Relaxed structures from a DFT study of C on O's site in HfZrO4 (Pc); polar orthorhombic phase, Hf and Zr in alternate (001) planes, at a 4-fold site of O

They can include metastable forms, forms that only their symmetry keeps from distorting, and reference structures, such as a clean host or a free molecule. Many lattices were held, and may come from another functional. Learned potentials proposed many of the starting structures, and made any amorphous part.

A supercell with the defect (1 C, 16 Hf, 63 O and 16 Zr atoms, charge +3, net moment 1 μB), relaxed in r2SCAN:
96
Lattice="10.5309 0 -0.0159 -0.0154 5.0511 10.1562 5.2654 -10.1022 -0.008" pbc="T T T"
Hf 5.468 -8.998 0.033
Hf 8.061 -6.221 0.005
Hf 13.322 -6.213 0.017
Hf 10.653 -3.848 0.038
Hf 2.817 -1.16 0.042
Hf 10.714 -8.868 0.065
O 6.667 -5.228 1.241
O 4.045 -4.846 1.238
O 6.704 -0.172 1.233
O 11.934 -5.245 1.259
O 9.291 -4.864 1.252
O 1.434 -0.186 1.287
O 4.063 0.187 1.315
O 9.334 0.179 1.263
O 5.99 -7.945 1.802
O 8.594 -7.239 1.772
O 13.859 -7.205 1.815
O 5.964 -2.873 1.761
O 11.205 -2.901 1.84
O 3.317 -2.169 1.821
O 8.595 -2.17 1.773
O 11.24 -7.945 1.856
Zr 5.112 -6.245 2.516
Zr 10.375 -6.216 2.519
Zr 7.737 -3.852 2.509
Zr 13.012 -3.894 2.5
Zr 5.115 -1.222 2.533
Zr 7.803 1.158 2.506
Zr 10.374 -1.193 2.56
Zr 2.485 1.19 2.589
O 6.553 -0.244 3.747
O 6.516 -5.251 3.782
O 11.769 -5.252 3.818
O 3.876 -4.866 3.793
O 9.139 -4.835 3.793
O 1.235 -0.201 3.843
O 9.141 0.193 3.827
O 3.878 0.167 3.955
O 9.798 -7.228 4.296
O 7.168 -2.869 4.347
O 12.426 -2.896 4.343
O 4.522 -2.226 4.335
O 7.174 -7.898 4.36
O 12.466 -7.911 4.357
O 15.085 -7.229 4.369
O 9.796 -2.193 4.371
Hf 5.529 1.171 4.862
Hf 8.058 -6.184 4.973
Hf 5.439 -3.904 5.024
Hf 2.753 -1.269 5.039
Hf 13.351 -6.197 5.05
Hf 10.693 -3.896 5.05
Hf 8.066 -1.18 5.07
Hf 10.717 1.185 5.085
O 6.702 -5.308 6.322
O 9.299 -4.876 6.344
O 14.563 -4.832 6.314
O 12.039 -0.154 6.344
O 6.574 -0.128 6.307
O 9.322 0.177 6.345
O 11.945 -5.227 6.36
C 4.309 1.693 6.691
O 5.952 -2.96 6.833
O 11.256 -2.852 6.846
O 3.437 2.773 6.812
O 8.557 -2.158 6.89
O 3.422 -1.985 6.89
O 5.607 2.149 6.924
O 0.665 2.175 6.934
O 8.491 2.885 6.884
Zr 15.6 -6.219 7.594
Zr 7.714 -3.889 7.576
Zr 13.033 -3.784 7.602
Zr 10.344 -1.205 7.621
Zr 7.758 1.149 7.624
Zr 10.419 -6.005 7.726
Zr 2.333 1.14 7.785
Zr 5.257 -1.401 7.856
O 6.508 -5.252 8.891
O 11.775 -5.121 8.904
O 9.121 -4.813 8.919
O 14.383 -4.843 8.875
O 11.682 -0.177 8.926
O 6.495 -0.125 8.905
O 3.854 0.102 8.859
O 9.076 0.204 8.891
O 7.03 -2.745 9.284
O 7.102 2.271 9.337
O 12.409 -2.801 9.406
O 9.767 -2.18 9.435
O 4.493 2.886 9.4
O 9.784 2.872 9.418
O 4.494 -2.257 9.524
O 1.876 2.191 9.516
Hf 5.406 1.203 10.137
Hf 8.063 3.887 10.14

A supercell with the defect (1 C, 16 Hf, 63 O and 16 Zr atoms, charge +3, net moment 1 μB), relaxed in HSE06:
96
Lattice="10.5309 0 -0.0159 -0.0154 5.0511 10.1562 5.2654 -10.1022 -0.008" pbc="T T T"
Hf 5.464 -8.998 0.048
Hf 8.059 -6.224 0.016
Hf 13.318 -6.22 0.028
Hf 10.654 -3.841 0.049
Hf 8.076 -1.172 -0.007
Hf 10.713 -8.861 0.077
Hf 2.817 -1.168 0.052
O 6.678 -5.215 1.248
O 4.056 -4.857 1.246
O 6.72 -0.154 1.236
O 11.944 -5.233 1.267
O 9.301 -4.873 1.259
O 1.448 -0.172 1.293
O 4.076 0.176 1.325
O 9.346 0.168 1.274
O 5.979 -2.854 1.746
O 6.006 -7.928 1.787
O 11.256 -7.922 1.839
O 8.608 -7.256 1.757
O 13.874 -7.221 1.804
O 11.22 -2.884 1.829
O 3.332 -2.186 1.807
O 8.61 -2.185 1.76
Zr 5.109 -6.248 2.526
Zr 10.373 -6.214 2.528
Zr 13.011 -3.894 2.51
Zr 7.734 -3.845 2.516
Zr 5.113 -1.226 2.542
Zr 7.803 1.159 2.515
Zr 10.374 -1.195 2.572
Zr 2.485 1.192 2.596
O 6.54 -0.231 3.745
O 6.506 -5.24 3.787
O 11.756 -5.24 3.822
O 3.864 -4.878 3.797
O 9.125 -4.844 3.796
O 1.226 -0.19 3.845
O 9.129 0.182 3.831
O 3.872 0.158 3.961
O 7.165 -7.886 4.342
O 12.452 -7.898 4.34
O 9.787 -7.236 4.279
O 7.157 -2.855 4.326
O 12.417 -2.884 4.329
O 4.511 -2.237 4.317
O 15.077 -7.241 4.355
O 9.788 -2.204 4.354
Hf 5.528 1.176 4.865
Hf 8.052 -6.183 4.977
Hf 5.437 -3.897 5.032
Hf 2.752 -1.275 5.049
Hf 13.351 -6.202 5.06
Hf 10.693 -3.89 5.06
Hf 8.067 -1.183 5.078
Hf 10.721 1.191 5.097
O 6.713 -5.293 6.328
O 14.575 -4.845 6.322
O 6.604 -0.101 6.306
O 12.063 -0.14 6.348
O 11.953 -5.218 6.37
O 9.307 -4.881 6.351
O 9.343 0.162 6.354
C 4.312 1.702 6.693
O 5.971 -2.938 6.815
O 11.273 -2.834 6.83
O 3.435 2.761 6.805
O 8.574 -2.176 6.874
O 3.439 -2.007 6.88
O 0.677 2.19 6.924
O 5.596 2.168 6.912
O 8.502 2.866 6.87
Zr 15.601 -6.222 7.604
Zr 7.71 -3.886 7.583
Zr 13.027 -3.785 7.613
Zr 10.343 -1.212 7.632
Zr 7.766 1.147 7.636
Zr 10.412 -6.002 7.737
Zr 2.338 1.142 7.793
Zr 5.262 -1.42 7.886
O 6.492 -5.234 8.895
O 11.757 -5.108 8.907
O 14.365 -4.86 8.879
O 9.103 -4.825 8.921
O 11.668 -0.16 8.927
O 6.48 -0.112 8.905
O 3.838 0.08 8.863
O 9.063 0.188 8.895
O 7 -2.715 9.254
O 7.096 2.28 9.322
O 12.393 -2.785 9.387
O 9.75 -2.195 9.419
O 4.485 2.878 9.389
O 9.774 2.859 9.403
O 4.472 -2.281 9.513
O 1.867 2.203 9.504
Hf 5.406 1.209 10.145

A supercell with the defect (1 C, 16 Hf, 63 O and 16 Zr atoms, charge +3, net moment 1 μB), relaxed in PBEsol:
96
Lattice="10.5309 0 -0.0159 -0.0154 5.0511 10.1562 5.2654 -10.1022 -0.008" pbc="T T T"
Hf 5.465 -9.008 0.037
Hf 8.061 -6.216 0.002
Hf 13.316 -6.21 0.018
Hf 10.654 -3.845 0.038
Hf 2.818 -1.16 0.039
Hf 10.714 -8.863 0.065
O 6.664 -5.225 1.246
O 4.044 -4.846 1.245
O 6.703 -0.168 1.241
O 11.931 -5.242 1.27
O 9.289 -4.866 1.258
O 1.434 -0.184 1.296
O 4.061 0.187 1.32
O 9.332 0.179 1.274
O 5.998 -7.939 1.792
O 8.597 -7.244 1.764
O 13.857 -7.206 1.818
O 5.968 -2.866 1.755
O 11.211 -2.895 1.839
O 3.323 -2.175 1.811
O 8.601 -2.174 1.768
O 11.243 -7.939 1.854
Zr 5.106 -6.245 2.512
Zr 10.371 -6.215 2.52
Zr 7.733 -3.852 2.506
Zr 13.011 -3.893 2.5
Zr 5.111 -1.217 2.53
Zr 7.797 1.157 2.51
Zr 10.371 -1.192 2.563
Zr 2.483 1.19 2.591
O 6.55 -0.248 3.75
O 6.514 -5.254 3.78
O 11.766 -5.251 3.822
O 3.873 -4.866 3.794
O 9.137 -4.835 3.792
O 1.234 -0.201 3.849
O 9.137 0.193 3.833
O 3.875 0.165 3.953
O 9.796 -7.228 4.295
O 7.17 -2.873 4.336
O 12.429 -2.896 4.338
O 4.521 -2.225 4.325
O 7.174 -7.9 4.355
O 12.463 -7.912 4.352
O 15.085 -7.229 4.36
O 9.796 -2.192 4.363
Hf 5.528 1.166 4.867
Hf 8.057 -6.182 4.969
Hf 13.352 -6.197 5.048
Hf 5.438 -3.905 5.016
Hf 10.694 -3.895 5.049
Hf 2.76 -1.272 5.047
Hf 8.066 -1.18 5.071
Hf 10.718 1.185 5.086
O 6.699 -5.308 6.325
O 9.295 -4.874 6.347
O 14.565 -4.834 6.32
O 6.587 -0.117 6.314
O 11.945 -5.226 6.367
O 12.037 -0.159 6.355
O 9.327 0.175 6.353
C 4.304 1.7 6.697
O 5.963 -2.952 6.81
O 11.262 -2.849 6.841
O 3.434 2.775 6.81
O 8.568 -2.165 6.883
O 3.435 -1.999 6.896
O 0.669 2.178 6.93
O 5.596 2.152 6.933
O 8.498 2.881 6.879
Zr 15.596 -6.22 7.592
Zr 7.707 -3.89 7.564
Zr 13.031 -3.783 7.6
Zr 10.344 -1.204 7.619
Zr 7.759 1.148 7.621
Zr 10.414 -5.994 7.729
Zr 2.335 1.136 7.784
Zr 5.277 -1.43 7.895
O 6.509 -5.246 8.893
O 11.773 -5.118 8.911
O 9.114 -4.805 8.92
O 14.38 -4.844 8.879
O 11.68 -0.179 8.935
O 6.499 -0.116 8.91
O 3.86 0.094 8.862
O 9.076 0.206 8.893
O 6.99 -2.713 9.24
O 7.102 2.273 9.329
O 12.402 -2.798 9.398
O 9.756 -2.181 9.426
O 4.493 2.892 9.391
O 9.785 2.876 9.412
O 4.476 -2.267 9.54
O 1.876 2.19 9.512
Hf 5.404 1.207 10.135
Hf 8.062 3.886 10.14

A supercell with the defect (1 C, 16 Hf, 63 O and 16 Zr atoms, charge +3, net moment 1 μB), relaxed in RPBE:
96
Lattice="10.5309 0 -0.0159 -0.0154 5.0511 10.1562 5.2654 -10.1022 -0.008" pbc="T T T"
Hf 5.472 -8.987 0.007
Hf 8.065 -6.232 -0.003
Hf 13.339 -6.215 -0.001
Hf 10.656 -3.857 0.027
Hf 2.816 -1.161 0.035
Hf 10.718 -8.872 0.057
O 11.925 -5.264 1.249
O 6.656 -5.242 1.236
O 9.278 -4.851 1.249
O 4.034 -4.836 1.233
O 6.686 -0.191 1.231
O 1.413 -0.204 1.283
O 4.046 0.2 1.307
O 9.321 0.19 1.253
O 5.968 -7.959 1.826
O 8.583 -7.219 1.809
O 13.851 -7.198 1.821
O 5.948 -2.889 1.786
O 8.58 -2.157 1.798
O 11.225 -7.967 1.888
O 11.192 -2.917 1.858
O 3.302 -2.156 1.852
Zr 5.109 -6.24 2.504
Zr 10.371 -6.214 2.507
Zr 7.731 -3.858 2.499
Zr 13.005 -3.903 2.488
Zr 5.11 -1.217 2.521
Zr 10.369 -1.189 2.541
Zr 7.801 1.152 2.493
Zr 2.472 1.187 2.568
O 6.565 -0.264 3.739
O 6.521 -5.262 3.771
O 11.779 -5.267 3.806
O 3.885 -4.845 3.785
O 9.147 -4.819 3.783
O 1.239 -0.213 3.829
O 9.152 0.207 3.814
O 3.877 0.185 3.931
O 9.824 -7.198 4.322
O 7.192 -7.92 4.373
O 15.102 -7.203 4.382
O 7.189 -2.896 4.376
O 12.446 -2.92 4.359
O 4.55 -2.189 4.372
O 9.816 -2.17 4.393
O 7.228 2.166 4.382
Hf 5.523 1.172 4.843
Hf 8.056 -6.183 4.963
Hf 13.35 -6.197 5.041
Hf 5.44 -3.904 5.025
Hf 10.689 -3.9 5.043
Hf 2.747 -1.261 5.017
Hf 8.067 -1.181 5.061
Hf 10.713 1.186 5.069
O 6.685 -5.316 6.32
O 9.28 -4.872 6.343
O 14.543 -4.817 6.313
O 6.534 -0.153 6.303
O 12.008 -0.169 6.335
O 9.298 0.192 6.337
O 11.93 -5.243 6.353
C 4.307 1.674 6.685
O 3.438 2.763 6.823
O 5.924 -2.971 6.888
O 11.233 -2.875 6.876
O 8.534 -2.14 6.922
O 3.378 -1.959 6.899
O 11.183 2.167 6.93
O 8.476 2.894 6.908
O 5.605 2.119 6.964
Zr 15.595 -6.215 7.584
Zr 7.712 -3.891 7.582
Zr 13.028 -3.789 7.59
Zr 10.34 -1.2 7.606
Zr 7.754 1.139 7.613
Zr 10.417 -6.004 7.715
Zr 5.212 -1.334 7.764
Zr 2.321 1.132 7.766
O 3.865 0.136 8.844
O 6.517 -5.284 8.878
O 11.793 -5.142 8.893
O 9.139 -4.803 8.908
O 14.395 -4.827 8.864
O 6.508 -0.165 8.891
O 11.698 -0.205 8.914
O 9.091 0.216 8.879
O 7.128 -2.842 9.376
O 12.449 -2.836 9.429
O 7.128 2.236 9.357
O 4.519 2.907 9.423
O 9.806 2.89 9.435
O 4.554 -2.209 9.503
O 9.809 -2.152 9.457
O 1.9 2.163 9.526
Hf 5.414 1.192 10.125
Hf 8.068 3.885 10.131
